Calculated properties

Compound, Space group, System, Theory, Remark, Result
TiSi2, Cmcm, "Br trapped at a vacancy of Si, the lowest of the inequivalent Si sites, Br next to 4 Ti and 8 Si", r2SCAN, "not checked against measurements; the lowest interstitial has a host atom off its site, which may take a high barrier to reach; includes the vacancy's move to another kind of site", "vacancy trapping energy of interstitial bromine neglecting zero-point energy (positive when trapping is favorable) 4.96 eV; binding energy Eb between the vacancy and the Br interstitial (zero-point vibrations included, positive if binding is favourable) 4.96 eV"
rutile SnO2, "P4_2/mnm, No. 136", "Os_Sn center, net spin 3 μB at charge +1 and 2 μB at charge 0", HSE06, such values missed their lab check, emission FWHM at 0 K for hole capture in charge state 0 0.46 eV
the gas-phase dissociation C2F5CH=CH2 → CH2CHCF2CF2 + F, -, "parent molecule: 3,3,4,4,4-pentafluoro-1-butene", CCSD(T)//ωB97X-D3(BJ), not checked against measurements, BDE(0 K) 5.39 eV
Ir(211) surface step CH3OH(a) → CH3O(a) + H(a) (1.6 MeCp/nm² preadsorbed), -, 1.82 nm² cell, r2SCAN+rVV10//rev-vdW-DF2, the same calculation in rev-vdW-DF2 missed its lab check on clean surfaces' barriers; any barrier to entering the layer is left out, saddle-point energy with respect to the gaseous reactant -0.47 eV